compound, symmetry, system, method, result
LiCa3Al8, P-4m2, -, r²SCAN, magnetic moment 0.00 μB per atom
lithium borohydride, "F-43m, cubic", -, rev-vdW-DF2, magnetic moment 0.00 μB per atom
zirconium silicon sulfide, "P4/nmm, tetragonal", "wavelength: 827, thickness: 10", r²SCAN, lowest plasma energy ħω_p over all polarisations 1.07 eV; middle principal plasma frequency normalised by the highest 1; reflectance R at λ = 827 nm 45 %; Q_LSP (−ε′/ε″) at 827 nm 0.00; lightness in CIE L*a*b* colour space 73; colour coordinate a* -1
sodium nickel sulfide (Na2Ni3S4), "R-3m, rhombohedral", -, HSE, calculated band-gap energy 1.92 eV